Simulation summary

At the MACE-MPA-0+D3(BJ) (machine-learned potential) level, Sc4O4IBr3 (Cm) (remark: doubtful: the cell and its end members may not have kept one structure) shows an energy of mixing from ScOI and ScOBr in the C2/m structure of 7.381 meV/atom.